| Compound | Symmetry | Case | Theory | Remark | Result |
|---|---|---|---|---|---|
| otherwise H-terminated Si(001)-2×1 | - | band of the antisymmetric deformation of GeH3 bonded to Ge (2 modes per cell) at the reacting site after the step GeH4(g) → GeH3* + H* (at the two atoms of one dimer (bare Ge and bare Ge)), computational cell 2.4 nm² in area | r2SCAN+rVV10 | the product may have lower forms | harmonic wavenumber (intensity-weighted mean) 876 cm-1; harmonic wavenumber with D in place of H 623 cm-1 |
| hydroxylated monoclinic HfO2(-111), with 2.3 terminal OH and 2.3 bridging OH per nm² | - | band of the O-H stretch of hydrogen-bonded OH bonded to two Hf (2 modes per cell) at the reacting site before the step O-H* + SiMe3(NMe2) → O-SiMe3* + HNMe2, 1.3 nm² cell | DFT-PBEsol | such values missed their lab check in r2SCAN+rVV10 | harmonic wavenumber (intensity-weighted mean) 2684 cm-1 |
| quartz (O₂Si) | No. 154 | B substituting for Si next to C substituting for O, charge 0, C1 symmetry, local vibrational mode: the 3rd highest of 3, in a phonon gap | PBEsol at r2SCAN's lattice | its lab check passed, but had no case like this; may lie within the host's longitudinal optical band | harmonic wavenumber 872 cm-1 |
| β-Si₃N₄(0001) functionalized with NH₂ at 6.0/nm² and NH at 6.0/nm² | - | band of the wag of NH2 bonded to two Si (one mode per cell) at the reacting site before the step N-MoF5* + NH3 → N-MoF4(NH2)* + HF (earlier: MoF6 binds at N-H and loses F as HF; one surface proton had also moved), computational cell 1.5 nm² in area | DFT-PBEsol | such values missed their lab check in r2SCAN+rVV10 | harmonic wavenumber 1255 cm-1 |
| α-Al2O3 | R-3c | interstitial H next to interstitial O, charge -1, C1 symmetry, local vibrational mode: the 4th highest of 5 | DFT (r2SCAN) | its lab check passed, but had no case like this | harmonic wavenumber 1004 cm-1; harmonic wavenumber (¹⁸O in place of ¹⁶O at the defect's O) 994 cm-1; harmonic wavenumber (¹⁸O in place of ¹⁶O at an O 2.14 Å from the defect's O) 978 cm-1 |
| HfZrO₄ (hafnium zirconium oxide) | No. 7 | C substituting for O next to interstitial H, polar orthorhombic phase, Hf and Zr in alternate (001) planes, charge -3, at a 4-fold site of O, C1 symmetry, local vibrational mode: the highest of 4 | HSE06 at r2SCAN's lattice | the structure may be metastable in r2SCAN | harmonic wavenumber 1516 cm-1 |
| zincite (OZn) | - | S substituting for O next to interstitial H, charge +1, Cs symmetry, local vibrational mode: the 3rd highest of 4 found about its light atoms, a bend or wag of H across its bond to O | DFT (r2SCAN) | further local modes may be missing | harmonic wavenumber 740 cm-1; harmonic wavenumber (¹⁸O in place of ¹⁶O at an O 0.98 Å from the defect's H) 736 cm-1 |